We ran HISS on FrLiMgTe2 [I-4m2] and found that its theoretical VBM–CBM gap is 3.44 eV.
When tetragonal Pt4Pd5Ge4 (101) [I4/m, #87] (3.7 Å film) is calculated with DFT (PBEsol), the surface energy per unit area is 1.51 J/m^2.
When the (110) surface of half-Heusler MgPdSb [F-43m] (11.1 Å film) is calculated with HSE06 hybrid DFT, the work function Φ is 4.40 eV.
We ran HSE06 hybrid DFT on the neutral Cl self-interstitial in tetragonal Cs2RhF4Cl2 [I4/mmm, #139] (36-atom cell, from the pure elements) (remark: doubtful: it includes the strain energy of another functional's geometry) and found that its formation enthalpy is 1.47 eV.
When cubic NaCaP (110) [F-43m, #216] (14.2 Å film) is calculated with DFT (PBEsol), the surface energy per unit area is 0.64 J/m^2.
We ran HSE06 hybrid DFT on the (010) surface of TiAlNb2C4 [C2/m] (6.2 Å film) and found that its theoretical VBM–CBM gap is 0.00 eV.
When rhombohedral MnHfF6 [R-3, #148] is calculated with r2SCAN+rVV10 (remark: doubtful: it relaxed to a cell whose proportions differ from the given one's by over 8%), the maximum local spin moment is 4.433 Bohr magnetons.
We ran r2SCAN+rVV10 on tetragonal NiGe (001) [P4/nmm, #129] (9.6 Å film) (remark: doubtful) and found that its near-Fermi-level density of states (DOS, window half-width ≈ 0.2 eV) is 0.581 states/eV per atom.
When a neutral H interstitial in monoclinic CsPd2F5 [C2/c, #15] (32-atom cell) is calculated with HSE06 hybrid DFT, the near-Fermi-level density of states (DOS, window half-width ≈ 0.4 eV) is 0.129 states/eV per atom.
When Zn substituting for Cu in MgCuSb [Pnma] (1 in 8) is calculated with r2SCAN meta-GGA, the a-axis length is 7.365 Å, the unit cell dimension b is 4.269 Å, the lattice parameter c is 7.575 Å, the mean dopant–neighbour distance over the 9 closest atoms is 2.843 Å and the change in average atomic volume is 1.646 %.
When tetragonal Cu3InSe4 (100) [I-42m, #121] (8.4 Å film) is calculated with SevenNet-0 (machine-learned potential), the surface energy per unit area is 0.54 J/m^2.
When a neutral N interstitial in tetragonal TiVGe [I4/mmm, #139] (30-atom cell, from the pure elements) is calculated with SevenNet-l3i5 (machine-learned potential), the formation enthalpy is -2.84 eV.
We ran PBEsol+DMFT on Au substituting for Al in MnAl12 [Im-3] (8.33% Au) and found that its largest paramagnetic-state d-shell local moment at long times is 0.470 Bohr magnetons and its maximum equal-time d-shell moment is 1.966 Bohr magnetons.
When orthorhombic RuIrO4 (010) [Cmmm, #65] (9.5 Å film) is calculated with DFT (PBEsol), the work function Φ is 5.76 eV.
We ran r2SCAN meta-GGA on tetragonal Rb2Ba2AsSb [P4mm, #99] and found that its cell volume per atom is 47.7 Å^3/atom.
When MgRuAs [P-62m] is calculated with DFT (PBEsol) (remark: without LO-TO splitting), the highest optical phonon frequency at Γ is 304 cm^-1.
We ran r2SCAN meta-GGA on tetragonal CaPd2PAs (100) [I4mm, #107] (8.4 Å film) and found that its near-Fermi-level density of states (DOS, window half-width ≈ 0.2 eV) is 0.370 states/eV per atom.
When Sb substituting for Te in Sc2Se2Te [Immm] (1 in 9) is calculated with DFT (PBEsol) (remark: doubtful: the moment doesn't fit the electron count, so bands are partly filled on this k-mesh), the net spin magnetization integrated over the cell is 0.750 Bohr magnetons and the maximum local spin moment is 0.263 Bohr magnetons.
We ran HSE06 hybrid DFT on a Ta atom occupying a Pt lattice site in hexagonal Pt2B [P6_3/mmc, #194] (1 in 16) and found that its ΔE_sub is -0.45 eV.
When tetragonal CrAu8 (110) [I4/mmm, #139] (12.2 Å film) is calculated with r2SCAN meta-GGA, the net magnetic moment μ is 0.49 Bohr magnetons per atom.
We ran HSE06 hybrid DFT on a neutral B interstitial in rhombohedral HfZr3NbN5 [R3m, #160] (30-atom cell, from the pure elements) (remark: doubtful: it includes the strain energy of another functional's geometry) and found that its formation enthalpy is 3.52 eV.
We ran HISS on a nanosheet of rhombohedral Bi2PoSe2 [R3m, #160] (2 layers) (remark: doubtful) and found that its ionization potential (IP) is 6.52 eV.
When monoclinic In2TaNbO8 [P2, #3] is calculated with MS2, the cell volume per atom is 12.1 Å^3/atom.
We ran HISS on tetragonal MgGa2Al2 (100) [I4/mmm, #139] (8.2 Å film) (remark: doubtful: it includes the strain energy of another functional's geometry) and found that its surface energy per unit area is 0.86 J/m^2.